Computed values

r2SCAN predicts that Cu2ZnO4 (Pbcm) has a shortest Cu–O bond length of 1.81 Å and a shortest Zn–O bond length of 2.09 Å. r2SCAN+rVV10 predicts that NaInGeSe4 (I-4) has a ΔE(VB1–VB2) of 0.14 eV.